Task: estimate the LAK on r2SCAN geometries result for a Zn atom (bonded to 5 O; to 4 O without the defect; 3.94 Å from the defect) at an O vacancy (charge +2; the missing O was bonded to 2 Ga and 2 Zn; nearest metals Zn at 2.1 Å, Ga at 2.5 Å, Ga at 2.6 Å, Ga at 2.6 Å and Zn at 2.7 Å) in a-GaZnO (Ga:Zn = 1:2) (remark: such values missed their lab check; a learned potential made the glass).
Answer: ⁶⁷Zn quadrupole coupling constant (C_Q) 27.2 MHz

Q: What does HSE06 on r2SCAN geometries give for a Zn atom (bonded to 4 O; 2.83 Å from the defect) at an O vacancy holding two H (charge +2; as one H on metal and a hydroxyl; the missing O was bonded to 1 In and 3 Zn; nearest metals Zn at 1.9 Å, Zn at 2.0 Å, In at 2.2 Å, Zn at 2.2 Å and Zn at 2.8 Å) in amorphous In-Zn oxide (In:Zn = 1:2) (remark: such values missed their lab check; a learned potential made the glass)?
A: The ⁶⁷Zn quadrupole coupling constant (C_Q) is 31.0 MHz.

Task: estimate the r2SCAN meta-GGA result for a Zn atom (bonded to 4 O at 1.90 to 2.16 Å) in a-GaZnO (Ga:Zn = 1:1) (defect-free, quenched sample 5) (remark: such values missed their lab check; a learned potential made the glass).
Answer: ⁶⁷Zn quadrupole coupling constant (C_Q) 30.3 MHz and electric field gradient asymmetry parameter 0.29

Task: estimate the HSE06 on r2SCAN geometries result for a Zn atom (bonded to 4 O; 4.00 Å from the defect) at an O vacancy holding two H (charge +2; as one H on metal and a hydroxyl; the missing O was bonded to 2 In and 2 Zn; nearest metals Zn at 1.9 Å, Zn at 1.9 Å, In at 2.6 Å, In at 2.9 Å and Zn at 3.3 Å) in amorphous In-Zn oxide (In:Zn = 1:5) (remark: such values missed their lab check; a learned potential made the glass).
Answer: ⁶⁷Zn quadrupole coupling constant (C_Q) -22.0 MHz